First-principles data

## H-covered GaP(001)-2×2, neutral Mg atom on Ga's site, one H on each dimer, 1.18 nm² cell
rev-vdW-DF2//r2SCAN+rVV10 results
remark: r2SCAN+rVV10 missed its lab check
segregation energy from the tenth atomic layer to the second atomic layer (negative if favourable): -0.46 eV
segregation energy from the tenth atomic layer to the fourth atomic layer (negative if favourable): -0.38 eV
segregation energy from the tenth atomic layer to the sixth atomic layer (negative if favourable): -0.01 eV
segregation energy from the tenth atomic layer to the eighth atomic layer (negative if favourable): -0.07 eV